Simulation summary

crystal  space group  system  method  remark  result
bare GaN(10-10) surface  -  Al atom (bonded to 3 C, and to N of the surface) of intact adsorbed AlEt3, coverage 1.01 × 10¹⁴ cm⁻²  PBEsol ΔSCF on r²SCAN+rVV10 geometries  its lab check passed, but had no case like this; its calibration, in a metal, may not carry over; at best metastable, as a reacted form is lower  core-level Al 2p3/2 binding energy (from the vacuum level of the adsorbate-free surface, calibrated to one measured line) 77.93 eV
cubic yttrium(III) oxide  Ia-3, cubic  (Zr_{Y} + Zr_{Y}) complex, lowest-energy structure taken separately for each charge  r2SCAN  its two charges lie on unlike sites or axes; not checked against measurements  transition level above valence band (0/-1) 4.62 eV; pressure coefficient of the transition level's height above the valence band (0/-1) 24 meV/GPa; pressure coefficient of the transition level's depth below the conduction band (0/-1) 3 meV/GPa
the reaction Al(N(CH3)2)2(Cp)* → Al(N(CH3)2)2* + (Cp)* on Al/Ru-terminated RuAl(110)  -  -  rev-vdW-DF2  -  Al-C distance in the transition state (breaking bond) 2.85 Å; magnitude of the transition state's imaginary frequency (rigid slab) 166 cm-1; net Bader charge on the adsorbate in the transition state -0.26 e; zero-point correction to the forward barrier -0.07 eV
H occupying an interstitial site under the Si-terminated (011) surface of MnP-structure RhSi  -  in the b < a < c setting, the most weakly bound of 8 H adatoms per cell (10.1 nm⁻²), in its most stable site up to 2.15 Å beneath the surface, the others remaining adsorbed  rev-vdW-DF2  -  largest displacement of a host atom (in the cell, from all its H atoms together) 0.33 Å; strain energy of the host lattice (in the cell, from all its H atoms together) 1.00 eV